DFT results

am-HfO2 with a surface OH concentration of 6.7 per nm², N atom (bonded to H and 2 C; donating an H bond to O) of intact adsorbed imidazole, θ = 0.84 nm⁻²; PBEsol ΔSCF on r²SCAN+rVV10 geometries (remark: not checked against measurements; one small patch, and a learned potential made the glass); core-level N 1s binding-energy shift (relative to N bonded to H and 2 C in gaseous imidazole) -1.00 eV
dried amorphous SiO2, with strained, exposed Si and 1.4 free OH per nm², N atom (bonded to 2 C, and to Si of the surface) of intact adsorbed imidazole, coverage 0.69 per nm²; r²SCAN ΔSCF on r²SCAN+rVV10 geometries (remark: not checked against measurements; one small patch, and a learned potential made the glass; the surface is metastable, as it has a lower form); core-level N 1s binding-energy shift (relative to N bonded to 2 C in gaseous imidazole) 2.69 eV; initial-state part of the N 1s shift (relative to N bonded to 2 C in gaseous imidazole) 3.62 eV; final-state (screening) part of the N 1s shift (relative to N bonded to 2 C in gaseous imidazole) -0.93 eV
beta-silicon nitride, Sb-on-Si substitution (Sb_Si), charge -1, atom: N with 2 Si at 1.62 Å, 1.8 Å from the defect; r²SCAN ΔSCF (remark: such values missed their lab check); N 1s binding energy shift with respect to the corresponding site in the pristine bulk -3.06 eV; N 1s core-level shift with respect to the site-averaged pristine bulk value -3.36 eV; N 1s BE shift due to initial-state effects, relative to the same lattice site in the pristine bulk -2.89 eV; core-hole screening component of the nitrogen 1s XPS chemical shift vs. the same crystallographic site in the defect-free crystal -0.17 eV